Computed values

hydroxylated hexagonal La2O3(0001), with 10.0 OH per nm², Zr atom (in C4H12N2Zr; bonded to 2 N, and to 3 O of the surface) of the adsorbed product of the step O-H* + O-Zr(NMe2)3* → (O)2Zr(NMe2)2* + HNMe2 (earlier: Zr(NMe2)4 binds at O-H and loses NMe2 as HNMe2), coverage 0.83 per nm² by r²SCAN ΔSCF on r²SCAN+rVV10 geometries (remark: not checked against measurements; one of several forms of this termination; the surface is metastable, as it has a lower form; the product may have lower forms; less sure for a transition metal in a compound) => initial-state part of the Zr 3d5/2 shift (relative to Zr bonded to 4 N in gaseous Zr(NMe2)4) -0.87 eV